NiPtS4 (P2/m) by r²SCAN+rVV10 => average phonon frequency 257 1/cm, Debye temperature from the mean phonon frequency 493 K, max. phononic bandgap width 0 1/cm, zero-point energy (ZPE) 47.8 meV per atom, specific heat at constant volume at 298 K 0.341 J/(g K)